First-principles data

PtIrCr2 (Pmm2, #25), Ir-193 Moessbauer spectrometry by r2SCAN meta-GGA → quadrupole splitting (Ir) -1.45 mm/s, field gradient Vzz (Ir) -9.04 ×10²¹ V/m², field gradient's asymmetry (Ir) 0.52
RbAuI4O12 (C2, #5) by r2SCAN meta-GGA → quadrupole coupling size (Au) 178 MHz, highest NQR line (Au) 89.3 MHz
Cu5Au2Ge (I4/mmm) by r2SCAN meta-GGA → field gradient Vzz (Au) 3.78 ×10²¹ V/m², field gradient's asymmetry (Au) 0.00, quadrupole coupling size (Au) 50.0 MHz, highest NQR line (Au) 25.0 MHz
PuPbCs2Se4 (P2/m, #10) by r2SCAN+rVV10 → mean Bader basin volume (Cs) 38.5 Å³, mean Bader basin volume (Pb) 26.3 Å³, mean Bader basin volume (Pu) 20.8 Å³, mean Bader basin volume (Se) 36.9 Å³